crystal  symmetry  case  functional  result
Sc2SbSe  R-3m  -  DFT (PBEsol)  net spin moment 0.00 μB per atom
rhombohedral BiAl(BO3)2  R-3  -  G₀W₀@r²SCAN (with r²SCAN's spin-orbit coupling added)  calculated direct QP gap (G₀W₀+SOC) 5.47 eV; calculated difference between the direct and fundamental band gaps (G0W0+SOC) 0.18 eV
LiTb4Ni  P4/mcc  (110) surface  r2SCAN meta-GGA  work function 3.03 eV
tetragonal barium tin oxide Ba5Sn4O13  P4/mmm  -  r2SCAN meta-GGA  net spin moment 0.00 μB per atom